First-principles data

Mg2CdZn2Se5 (I-4m2), uniaxial [100] strain of +2.4%
functional: DFT-r2SCAN
volume: 25 Å³/atom